r²SCAN run on AlCu6Ge [Pmm2, No. 25] finished: net magnetization = 0.00 μB/atom
r²SCAN run on Rb2SnSe2O8 [R-3m, No. 166] finished: heat of formation = -1.26 eV per atom
G0W0@r2SCAN run on HgMg4S5 [I-4, No. 82] finished: calculated E_g^G₀W₀ = 4.20 eV
r2SCAN+rVV10 run on AlYSe3 [P2_1/c, No. 14] finished: calculated energy gap = 2.16 eV
r2SCAN (on a learned potential's structures, which DFT didn't relax again where its forces were small, with any size correction from that potential's own relaxations) run on Sm2GeB2O8 [Pbcn] finished: migration energy E_m of H_i along the easiest route = 1.303 eV
r²SCAN run on Cd3HgO4 [Pm-3m, No. 221] finished: heat of formation = -0.99 eV per atom
the study of adsorption in HSE06+D4 (starting from r2SCAN's structures) run on calcium orthostannate [Pbam, No. 55], (0 1 0) surface plane finished: ΔE_H* (HSE06+D4) = 0.15 eV
r²SCAN run on PdRu3Nd2 [R-3m, No. 166], (0001) surface plane finished: E_vac − E_F = 2.39 eV